Simulation summary

Formula, Symmetry, Case, lab value, Functional, Remark, Result
Sr2LaNbN4, Pmn2_1, "neutral strontium self-interstitial (Sr_i), 32-atom host supercell", -, DD-r2SCANH, -, computed maximum gap around the Fermi energy 1.816 eV; computed electronic gap between occupied and empty levels 0.663 eV; total spin magnetic moment of the cell 2 Bohr magnetons; maximum spin magnetic moment on a single atom 0.045 Bohr magnetons
V4SbSe8, F-43m, "(001) surface, 5.1 Å film", -, GGA-PBEsol, -, computed E_g 0.00 eV
AgCu3, P4/nmm, -, -, PET-OMAD-S (machine-learned potential), -, lowest optical-branch frequency at the BZ center (negative for an imaginary mode) 64.98 cm⁻¹
Nb2VCN2, P3m1, "substitutional fluorine impurity at the carbon site (F_C) (6-fold site), 1 of 8 replaced", -, HSE, -, D(E) averaged from about 0.4 eV below to about 0.4 eV above E_F 0.267 states/eV per atom
Na2SrCoO4 (100), I-4, d_slab = 8.5 Å, -, r2SCAN+rVV10, -, maximum spin magnetic moment on a single atom 2.039 Bohr magnetons
Fe6PdNi5 (010), Cmmm, d_slab = 15.9 Å, -, GGA-PBEsol, -, E_surf 2.81 J/m2
CaPd2Ag4, I4/mmm, -, -, optB88-vdW, -, D(E) averaged from about 0.4 eV below to about 0.4 eV above E_F 0.343 states/eV per atom
Fe2Co3Pt5, P4/mmm, -, -, r²SCAN, -, formation energy from the elements -0.23 eV per atom
MgZnHf2N4, C2, -, -, SevenNet-0+D3(BJ) (machine-learned potential), -, average volume per atom 13.8 Å3/atom
KAcCl4, P4/mmm, -, -, r2SCAN+D4, -, computed maximum gap around the Fermi energy 5.090 eV; computed electronic gap between occupied and empty levels 5.090 eV
Au14AgAl, P4/mmm, "neutral Al-on-Au antisite (site 3 of 5), 32-atom cell", -, r²SCAN, -, average outward displacement of the defect's nearest neighbors -0.046 Å; largest displacement magnitude among host-lattice atoms 0.107 Å
Fe3Pt4PdNi4, Pm, -, -, r²SCAN, -, D(E) averaged from about 0.4 eV below to about 0.4 eV above E_F 0.637 states/eV per atom; spin polarization near the Fermi level -55.43 %; maximum spin magnetic moment on a single atom 3.458 Bohr magnetons
YFe2BSi (100), I4mm, d_slab = 7.4 Å, -, HSE, -, electron work function 3.75 eV
Ca2LaCu, P4mm, -, -, GGA-PBEsol, -, D(E) averaged from about 0.4 eV below to about 0.4 eV above E_F 1.144 states/eV per atom
ThSi2-type YSi2, I41/amd, "(110) surface, 13.8 Å film", "bulk YSi2 (phase not stated): band gap 0 eV (metallic, no gap)", HISS, -, computed E_g 0.00 eV
In4Al2P5As, Cm, "neutral indium vacancy (V_In) (site 2 of 4), 48-atom host supercell", -, vdW-DF2, "doubtful: the moment doesn't fit the electron count, so bands are partly filled on this k-mesh", computed maximum gap around the Fermi energy 0.578 eV; computed electronic gap between occupied and empty levels 0.000 eV
Ag2Ga2Se3Te, C2, -, -, GGA-PBEsol, -, computed maximum gap around the Fermi energy 0.224 eV; computed electronic gap between occupied and empty levels 0.224 eV
Li2SnGeS4, Cm, "Ga substituting for Sn, 1 in 4", -, r²SCAN, -, unit-cell parameter a 8.530 Å; length of lattice vector b 9.064 Å; unit-cell edge length c 5.969 Å; average distance from the dopant site to its 4 nearest neighbors 2.549 Å; change in average atomic volume -0.133 %
ZrSnS4, Pmc2_1, "ultrathin sheet, 2 monolayers", -, GW (G0W0@r2SCAN), -, computed minimum direct energy gap 2.284 eV
RuIr3Si2, Pmc2_1, "substitutional nickel impurity at the silicon site (Ni_Si) (10-fold site), 12.5% Ni doping", -, GGA-PBEsol, -, D(E) averaged from about 0.4 eV below to about 0.4 eV above E_F 0.678 states/eV per atom
CoNbGe2 (101), P4/nmm, d_slab = 13.5 Å, -, MACE-MPA-0 (machine-learned potential), -, E_surf 1.68 J/m2
Ca3SiO, Imma, "substitutional hafnium impurity at the calcium site (Hf_Ca) (10-fold site), 1 of 18 replaced", -, GAM, doubtful, total spin magnetic moment of the cell 0.366 Bohr magnetons; maximum spin magnetic moment on a single atom 0.099 Bohr magnetons
GdPd2Si (100), Pnma, d_slab = 3.7 Å, -, r²SCAN, -, electron work function 2.57 eV
NiCu4 (101), I4/mmm, d_slab = 7.4 Å, -, HISS, -, D(E) averaged from about 0.2 eV below to about 0.2 eV above E_F 0.319 states/eV per atom